Calculations on an O atom (bonded to 2 In and 2 Zn; 3.87 Å from the defect) at interstitial H (charge +1; as a hydroxyl; nearest metals Zn at 2.6 Å, In at 2.7 Å, In at 2.7 Å, In at 2.9 Å and Zn at 2.9 Å) in amorphous In-Ga-Zn oxide (In:Ga:Zn = 5:1:6) with HSE06 on r²SCAN geometries (remark: such values missed their lab check; a learned potential made the glass) yield an oxygen-17 quadrupolar coupling C_Q of 2.88 MHz.
With HSE06 on r²SCAN geometries, we obtain for an O atom (bonded to 3 In and 1 Zn; 2.62 Å from the defect) at an O vacancy holding two H (charge 0; as two H on metals; the missing O was bonded to 3 In and 1 Zn; nearest metals In at 2.0 Å, In at 2.2 Å, In at 2.3 Å, Zn at 3.1 Å and Ga at 3.6 Å) in amorphous In-Ga-Zn oxide (In:Ga:Zn = 2:1:1) (remark: such values missed their lab check; a learned potential made the glass) an oxygen-17 quadrupolar coupling C_Q of -2.59 MHz.
Calculations on an O atom (bonded to 4 Ga; 3.60 Å from the defect) at interstitial H (charge -1; as H on metal; nearest metals Ga at 1.6 Å, Ga at 2.3 Å, Ga at 2.6 Å, Ga at 2.7 Å and Ga at 3.1 Å) in amorphous Ga2O3 with HSE06 on r²SCAN geometries (remark: such values missed their lab check; a learned potential made the glass; usually not the lowest form at this charge; includes a lasting rearrangement of the glass; the sign means little, as η is near 1) yield an oxygen-17 quadrupolar coupling C_Q of -3.15 MHz.
With HSE06 on r²SCAN geometries, we obtain for an O atom (bonded to 2 In and 1 Ga; to 2 In, 1 Ga and 1 Zn without the defect; 3.46 Å from the defect) at interstitial H (charge -1; as a hydroxyl; nearest metals Zn at 2.3 Å, Ga at 2.3 Å, In at 2.6 Å, Ga at 2.7 Å and Ga at 3.2 Å) in amorphous InGaZnO4 (remark: such values missed their lab check; a learned potential made the glass; it may ionize in a larger cell; metals trap two of the electrons, and in HSE06 such forms are almost never as stable as charge +1; includes a lasting rearrangement of the glass) an oxygen-17 quadrupolar coupling C_Q of 4.75 MHz.
With LAK on r²SCAN geometries, we obtain for an O atom (bonded to 3 Ga at 1.84 to 2.07 Å) in amorphous ternary oxide containing indium and gallium in a mole ratio of 1 to 2 (quenched sample no. 1, free of defects) (remark: such values missed their lab check; a learned potential made the glass) an oxygen-17 quadrupolar coupling C_Q of -5.49 MHz.
Calculations on an O atom (bonded to 3 In and 1 Zn; 3.19 Å from the defect) at interstitial H (charge -1; as H on metal; nearest metals Zn at 1.7 Å, Zn at 1.8 Å, In at 2.4 Å, In at 3.2 Å and Ga at 3.2 Å) in amorphous 4:2:3 indium-gallium-zinc oxide with r²SCAN (remark: such values missed their lab check; a learned potential made the glass; usually not the lowest form at this charge; includes a lasting rearrangement of the glass) yield an oxygen-17 quadrupolar coupling C_Q of 2.66 MHz and a ηQ of 0.20.
Calculations on an O atom (bonded to 2 Ga and 1 Zn; 3.15 Å from the defect) at an O vacancy (charge +2; the missing O was bonded to 1 In and 2 Ga; nearest metals In at 2.2 Å, Ga at 2.2 Å, Ga at 2.3 Å, In at 3.4 Å and Zn at 3.4 Å) in amorphous 2:3:1 indium-gallium-zinc oxide with HSE06 on r²SCAN geometries (remark: such values missed their lab check; a learned potential made the glass) yield an oxygen-17 quadrupolar coupling C_Q of 5.94 MHz.
With HSE06 on r²SCAN geometries, we obtain for an O atom (bonded to 2 In, 1 Ga and 1 Zn at 1.86 to 2.23 Å) in amorphous 1:1:2 indium-gallium-zinc oxide (quenched sample no. 2, free of defects) (remark: such values missed their lab check; a learned potential made the glass) an oxygen-17 quadrupolar coupling C_Q of 3.03 MHz.